DFT results

* Pd2LaSi3 [I4/mmm]: r2SCAN interband ε2 (0.5 eV) 51, interband ε2 (0.75 eV) 40, interband ε2 (1 eV) 33, interband ε2 (1.25 eV) 22, interband ε2 (1.5 eV) 17, interband ε2 (2 eV) 14
* GaInCa2F8 [P2/m]: r2SCAN nearest neighbours (Ga–F) 1.88 Å, nearest neighbours (Ca–F) 2.25 Å, nearest neighbours (In–F) 2.42 Å